At the HISS level, a V_O–2H complex near the a-Al2O3/β-Ga2O3(-201) interface (site 3.3 Å deep in the β-Ga2O3 layer from interface 1) (remark: one site in one model; shallow levels aren't counted; the passivant doesn't stay bonded at the defect; includes a wider rearrangement of the stack; its depth differs with its charge) shows an equilibrium charge state for E_F at E_V of β-Ga2O3 of 4 e and a most stable charge state q with Fermi level at the conduction-band minimum of β-Ga2O3 of 0.00 e.

According to TASK, an oxygen vacancy near the a-SiO2/β-Ga2O3(-201) interface (1.7 Å into β-Ga2O3 from interface 1, site bonded to 3 Ga) (remark: one site in one model; shallow levels aren't counted; a nearby site is lower; a lower state of another sort isn't counted) has an equilibrium charge state for E_F at E_V of β-Ga2O3 of 2 e and a most stable charge state q with Fermi level at the conduction-band minimum of β-Ga2O3 of 0.00 e.